First-principles data

formula; space group; system; functional; result
ordered Sn0.75Ge0.25C; No. 6; -; PET-OMat-S (machine-learned potential); ΔH_mix relative to GeC (R-3m) and SnC (R-3m) 48.31 meV per atom
InAlS3; Cm; -; PBE+D3(BJ); formation energy -0.85 eV atom⁻¹
hexagonal InN(10-10); -; film thickness 9.3 Å; HSE; IP 5.70 eV
ordered Cd0.5Zn0.5O(11-20); No. 160; film thickness 5.1 Å; PET-OMat-S (machine-learned potential); surface formation energy 0.70 J/m2